Calculated properties

r²SCAN run on Al3Ti in I4/mmm, no. 139, Na diffusion via vacancies, on Al's site, paired with a vacancy of Al finished: transition-state sodium magnetic moment = 0.0 μB, relaxation volume at the saddle point = 7.5 Å3, nearest sodium-aluminum distance at the transition state = 2.77 Å, nearest sodium-titanium distance at the transition state = 2.86 Å